Task: estimate the r2SCAN+D4 result for monoclinic Ta2NbTe6 [Cm, monoclinic].
Answer: calculated density 8.34 g/cm^3, formation energy with respect to competing phases 11 meV/atom and total DOS at the Fermi energy 0.35 per eV per atom

Task: estimate the r2SCAN+rVV10 result for triclinic Bi7FeSb24S48 [P1, triclinic].
Answer: calculated density 4.96 g/cm^3, formation energy with respect to competing phases 36 meV/atom and crystal binding energy relative to isolated atoms 3.29 eV per atom

Q: What does r2SCAN+rVV10 give for orthorhombic BaAu [Pnma, orthorhombic]?
A: The calculated density is 8.52 g/cm^3, the formation energy with respect to competing phases is -35 meV/atom, the crystal binding energy relative to isolated atoms is 3.77 eV per atom and the total DOS at the Fermi energy is 0.64 per eV per atom.

Q: What does DFT (r2SCAN) give for hexagonal BaAgZn [P63/mmc, hexagonal]?
A: The calculated density is 5.94 g/cm^3, the formation energy with respect to competing phases is 18 meV/atom, the crystal binding energy relative to isolated atoms is 2.37 eV per atom and the total DOS at the Fermi energy is 0.70 per eV per atom.